Simulation summary

LiCa5Cd5Sn in Imm2 / HSE06 / volume per atom: 27.1 Å^3/atom
PtPdSi2 in P4/mmm / PBEsol / volume per atom: 14.0 Å^3/atom
Sc2CoAs in Amm2 / MACE-MPA-0 (machine-learned potential) / volume per atom: 17.5 Å^3/atom
LiAlS2 in I-42d / MS0 / volume per atom: 19.6 Å^3/atom
ZrTaC2 in P-3m1 / r2SCAN+SOC / volume per atom: 12.0 Å^3/atom
Al4As3Sb in R3m, +2% uniaxial strain along [0001] / HSE06 / volume per atom: 24.7 Å^3/atom
Mg5HgSSe5 in R3 / HSE06 / volume per atom: 26.1 Å^3/atom
Na2TlPO4 in I-42m / r2SCAN / volume per atom: 14.4 Å^3/atom